DFT results

r²SCAN+rVV10//rev-vdW-DF2 gives C₆H₆ on the Si-terminated (110) surface of Mo₃Si (remark: the same calculation in rev-vdW-DF2 missed its lab check on binding energies) a ΔG_ads (harmonic approximation, 200 °C, 10 Pa) of 0.53 eV, a ΔG_ads (harmonic approximation, 300 °C, 10 Pa) of 0.75 eV and a ΔG_ads (harmonic approximation, 400 °C, 10 Pa) of 0.96 eV.
CCSD(T)//ωB97X-D3(BJ) gives the gas-phase dissociative electron attachment e⁻ + GeH3Me → GeH2Me⁻ + H (remark: not checked against measurements) a thermodynamic threshold (T = 0 K) of 2.22 eV.
PBEsol on HSE06 geometries predicts that a Tc substitutional on Ga in monoclinic InGaZnO₄ (IGZO) in P2/m, no. 10 (Ga and Zn ordered in rows, charge +3, spin 1/2, about Cs symmetry, nucleus: O with 1 Tc at 1.78 Å and 2 Zn at 2.12 Å, 1.78 Å from the atom with the most spin) has an isotropic ¹⁷O HFCC of -4.75 MHz, a ¹⁷O anisotropic hfi parameter (A∥ − a)/2 of -23.2 MHz, a nuclear quadrupole coupling constant of ¹⁷O of 5.45 MHz and a spin density integrated over the atom's Voronoi cell of 0.139 electrons.
r2SCAN predicts that Ca substituting for Al at the (01-12) twin boundary in corundum Al2O3 (q = -1, 1 solute atom per 0.98 nm²) (remark: not checked against measurements; no finite-size charge correction) has an E_seg at the most stable segregation site, relative to a substitutional site in bulk Al₂O₃ (negative if bound) of -1.17 eV.
PBE0-D3(BJ)//ωB97X-D3(BJ) predicts that the gas-phase dissociation SiF2(OSiMe3) → SiF(OSiMe3) + F (remark: not checked against measurements) has an energy required to break the bond at T = 0 K of 4.59 eV.
r²SCAN molecular dynamics predicts that the recoil ejection of SiH from the surface of initially bare Si(100), with buckled dimers (p(2×2)), then modified (added H: 5.1 per nm²) (kick along the outward normal to the group SiH as a whole, which has 3 Si-Si bonds to the surface and whose Si lies 1.39 Å below the highest atom, 1.18 nm² cell at 0 K, one trajectory after a recoil of 9.696 eV) has a backward pull on the SiH unit 75.12 fs into the trajectory of 0.43 eV/Å, a backward pull on the SiH unit 93.74 fs into the trajectory of 0.65 eV/Å and a backward pull on the SiH unit 115.68 fs into the trajectory of 0.44 eV/Å.
r²SCAN+rVV10 predicts that SiMe3F adsorbed on α-quartz SiO2(0001) with 9.7 geminal silanols per nm² (coverage 0.70 per nm², intact) has a minimum nonbonded F(ads)···Si(surf) distance of 3.10 Å and a maximum change in Si–F bond length upon adsorption of 0.015 Å.
transition-state theory on PBE0-D3(BJ) predicts that the gas-phase reaction Sn(tBu)(NMe2)3 + NH3 → Sn(tBu)(NH2)(NMe2)2 + HNMe2 (remark: not checked against measurements; the barrier from the reactants' complex may be much higher) has a log10 of the reaction frequency per molecule (s⁻¹) in 100 Pa of co-reactant at 200 °C of -2.4, a log10 of the reaction frequency per molecule (s⁻¹) in 100 Pa of co-reactant at 300 °C of -1.6 and a log10 of the reaction frequency per molecule (s⁻¹) in 100 Pa of co-reactant at 400 °C of -1.0.
transition-state theory on r²SCAN+rVV10 predicts that H2 adsorbed on a full inhibitor layer of acetic acid (bound by AcOH → C2H3O* + O* + ½ H2; 3.9 per nm²) on bare Mo(110) surface (surface cell area 1.54 nm², p = 10 Pa) (remark: this method missed its lab check on layers' densities and losses) has a log10 of the equilibrium fractional coverage of the molecular (non-dissociated) precursor state at 250 °C, ignoring its reactions of -7.4.
RPBE + transition-state theory with r²SCAN vibrations gives trigonal Pt₂Al₃ in P3̄m1, no. 164 (Al excess of 0.2 at.%) (remark: the same calculation in r2SCAN missed its lab check on diffusion in compounds; a lower path may exist) an activation energy for net-transport (non-tracer) diffusion of whole formula units along the c axis at 300 °C of 3.17 eV, a base-10 logarithm of the formula-unit diffusion coefficient for net, non-tracer transport parallel to c, in cm²/s, at 100 °C of -44.1, a base-10 logarithm of the formula-unit diffusion coefficient for net, non-tracer transport parallel to c, in cm²/s, at 300 °C of -29.1 and a base-10 logarithm of the formula-unit diffusion coefficient for net, non-tracer transport parallel to c, in cm²/s, at 400 °C of -25.0.
CCSD(T)//ωB97X-D3(BJ) gives the gas-phase dissociative electron attachment e⁻ + Et2S2 → CH3CH2SSCH2 + CH3⁻ (parent molecule: diethyl disulfide) (remark: not checked against measurements) a thermodynamic threshold (T = 0 K) of 3.51 eV.
RPBE on r²SCAN+rVV10 geometries gives one Sn atom on a substrate-free 1T-ZrS₂ single layer with an isolated S vacancy in the upper atomic plane of S (remark: not checked against measurements; assumes that the spin changes freely) an energy barrier for penetration through the sheet from above, measured from the landing site of 3.24 eV and a penetration barrier from below, relative to the landing site of 2.61 eV.